Calculated properties

* monoclinic (P21/c) Hf0.5Zr0.5O2 with Ca on 6.25% of the cation sites and Nb on 12.5% of the cation sites, stress-free, one quasi-random Hf13Zr13Nb4Ca2O64 cell: r2SCAN+rVV10 effective coordination number of niobium 6.2, average bond length of Nb 2.030 Å, effective coordination number of hafnium 6.7, average bond length of Hf 2.126 Å, effective coordination number of zirconium 6.7, average bond length of Zr 2.138 Å